| Crystal | Functional | Remark | Shortest bond from adsorbate W to surface Si [Å] | Shortest bond from adsorbate W to surface W [Å] | Shortest bond from adsorbate Cl to surface Si [Å] | Shortest bond from adsorbate O to surface Si [Å] | Shortest bond from adsorbate O to surface W [Å] | Longest W-Cl bond length within the adsorbate [Å] |
|---|---|---|---|---|---|---|---|---|
| WOCl3 adsorbed on Si-terminated tetragonal WSi2(112) | rev-vdW-DF2 | the surface itself rearranges; some starts fell apart, so it may be short-lived | 2.54 | 3.13 | 2.20 | 1.71 | 2.08 | 2.67 |